DFT results

The (Sn_Hf + Li_i) complex in monoclinic HfO2 in P21/c, no. 14 (net charge -1 e) was studied in r2SCAN meta-GGA (remark: such values missed their lab check, which had only other elements), where its ΔEB(Hf 4f) w.r.t. perfect bulk (initial-state approx., 1 atom, 2.8 Å from defect center) equals -0.27 eV, its Hf 4f ΔBE (initial state, defective minus perfect crystal, 2-atom average at 3.0 Å from the defect center) equals -0.29 eV, its ΔEB(Hf 4f) w.r.t. perfect bulk (initial-state approx., 1 atom, 4.1 Å from defect center) equals -0.09 eV and its ΔEB(Hf 4f) w.r.t. perfect bulk (initial-state approx., 1 atom, 4.3 Å from defect center) equals -0.31 eV.
Within r2SCAN meta-GGA, the (V_Hf + H_i) complex in tetragonal HfSiO4 in I41/amd, no. 141 (net charge -1 e) (remark: such values missed their lab check, which had only other elements; the frozen core may make Hf's shifts 10 to 20% too large) is found to have a ΔEB(Hf 4f) w.r.t. perfect bulk (initial-state approx., 1 atom, 3.3 Å from defect center) of -0.52 eV and a ΔEB(Hf 4f) w.r.t. perfect bulk (initial-state approx., 1 atom, 3.8 Å from defect center) of -0.55 eV.